diamond (C), iron interstitial defect, charge +1, 1 unpaired electron
functional: PBEsol (partly with r²SCAN force constants) + T-matrix
remark: not checked against measurements; leaves out scattering by the defect's spin or reorientation; from a small supercell, whose images affect the defect strongly
resonant frequency of phonon–defect scattering: 7.5 THz

zinc-blende SiC, niobium-for-carbon substitution
functional: r²SCAN with HSE06 band edges
remark: less sure for a partly filled d or f shell; an unsure finite-size correction; a charge may not be stable
triple donor level (3+/2+) above Ev: 0.67 eV
triple donor level (3+/2+) below Ec: 1.56 eV

a shorted capacitor of wurtzite Al0.67Sc0.33N (0001) between Rh(111) electrodes, 8 cation planes thick, ordered alloy with zigzag chains of the rarer cation, fcc Rh strained to fit the film, abrupt single-domain model
functional: r²SCAN+rVV10
remark: this method missed its lab check; includes any change in the interface's bonding
change in electron Schottky barrier height on polarization reversal (P away from minus toward the electrode): -0.06 eV
n-type SBH difference between polarization states (away from minus toward the electrode, scaled to large film thickness): -0.06 eV
effective charge-screening length l_eff: -0.003 Å

otherwise Br-covered Si(001)-2×1, reaction SiH2Cl2(g) → SiH2Cl* + Cl* (dissociative adsorption) at the two atoms of one dimer (bare Si and bare Si), 2.36 nm² cell
functional: HSE06-D3(BJ)//r²SCAN+rVV10 with a ωB97M-V cluster correction
remark: not checked against measurements
E_ads before reaction (negative = bound): -0.83 eV
energy of reaction, from isolated reactants to product: -2.28 eV

zinc-blende InAs, palladium interstitial defect
functional: r²SCAN+rVV10 with HSE06 band edges
remark: a lower state may be missing; a further charge may be stable; this method missed its lab check
only thermodynamically stable charge state: 0.00 e

InGaZnO4 in the amorphous state, O atom (bonded to 2 In and 2 Ga at 1.87 to 2.45 Å), defect-free, quenched sample 4
functional: LAK on r²SCAN geometries
remark: such values missed their lab check; a learned potential made the glass; the sign means little, as η is near 1
C_Q(¹⁷O): 2.19 MHz

a-Al2O3 (7.2 OH/nm²), reaction [C2H5O]* + HfCl4 → Cl* + [C2H5O]HfCl3 at a full inhibitor layer of ethanol (bound by EtOH + OH* → C2H5O* + H2O; 5.4 per nm²), 1.11 nm² cell, gas at 10 Pa
functional: transition-state theory on HSE06-D3(BJ)//r²SCAN+rVV10
remark: not checked against measurements; from a constrained structure, not a true saddle; one patch of a glass that a learned potential made; the slab has a lower form; with estimated vibrations
Arrhenius activation energy referenced to the adsorbed state at 250 °C: 0.53 eV
log k (base 10, k in s⁻¹) for the surface reaction from the adsorbed state at 250 °C: 8.0
log10 of the reaction probability at 250 °C: -0.3

α-cristobalite SiO2(101) with 4.9 Q³ silanols/nm², C atom (in a molecule with no bond to the surface; bonded to N and 2 C; C-N 1.37 Å, C-C 1.40 to 1.41 Å) of intact adsorbed benzotriazole, coverage 0.61 per nm²
functional: r²SCAN ΔSCF on r²SCAN+rVV10 geometries
remark: its lab check passed, but had no case like this
BE(C 1s) relative to E_vac of the surface prior to adsorption (single-line experimental calibration): 291.35 eV